Crystal & Symmetry & Functional & Result \\
\hline
monoclinic Cr2V4Se9 & C2/c, #15 & r2SCAN meta-GGA & N_3d(EF) of Cr in states/(eV·Cr atom) 0.13; N_3d(EF) of V in states/(eV·V atom) 0.64; N_4p(EF) of Se in states/(eV·Se atom) 0.19 \\
hexagonal Y3AgSiS7 & P63, #173 & r2SCAN meta-GGA & mean Bader charge on silver atoms 0.22 e; mean Bader charge on yttrium atoms 2.05 e; mean Bader charge on silicon atoms 2.71 e; mean Bader charge on sulfur atoms -1.30 e \\
Er5Au2Bi & I4/mcm & r2SCAN meta-GGA & Bi 6p orbital occupancy per atom 3.8; mean energy of the filled bismuth 6p states measured from the Fermi level -2.98 eV \\
tetragonal Nb5Al3 & I4/mcm, #140 & r2SCAN meta-GGA & N_4d(EF) of Nb in states/(eV·Nb atom) 0.73; N_3p(EF) of Al in states/(eV·Al atom) 0.15 \\
rhombohedral LaYBiAs & R3m, #160 & HSE06 hybrid DFT & calculated energy gap including spin-orbit interaction 0.00 eV \\
orthorhombic C3N & Cmmm, #65 & r2SCAN+rVV10 & V/N 12.4 Å³/atom \\
ZrRh4Al3 & R-3m & r2SCAN meta-GGA & intensity reflection coefficient at 450 nm 40 %; intensity reflection coefficient at 550 nm 47 %; intensity reflection coefficient at 633 nm 49 %; intensity reflection coefficient at 650 nm 49 % \\
Cd2(C4O4)(OH)2 & Pbca & r2SCAN+rVV10 & second-order elastic constant C11 80.0 GPa; second-order elastic constant C12 51.2 GPa; second-order elastic constant C13 42.9 GPa; second-order elastic constant C22 99.5 GPa; second-order elastic constant C23 53.1 GPa; second-order elastic constant C33 63.0 GPa \\